DFT results

formula; symmetry; method; result
CoMnAsO6; P42nm; PBE; theoretical least direct gap 0.21 eV
CsCl-type TiRe; -; r2SCAN; bulk modulus 241 GPa